crystal, case, method, result
α-quartz SiO₂, "C atom occupying a Si lattice site neighboring a Li interstitial defect (C(Si)–Liᵢ), charge state -1, C1 symmetry", r2SCAN, average distance between the defect C atom and 2 neighboring O atoms 1.339 Å; total spin moment m_spin 0 μB
bixbyite In₂O₃, "C atom occupying an O lattice site neighboring a Ge atom occupying an In lattice site (CO–GeIn), charge state +3, C1 symmetry", PBEsol at r²SCAN's lattice, average distance between the defect C atom and 2 neighboring O atoms 1.288 Å